{"compound": "Ag3Te", "space_group": "Pm-3m, cubic", "method": "PET-MAD-S 1.6 (machine-learned potential)", "enthalpy of formation [eV atom⁻¹]": 0.02}
{"compound": "AgMoRu5W", "space_group": "Amm2, orthorhombic", "method": "r²SCAN", "cell volume per atom [Å^3/atom]": 14.3}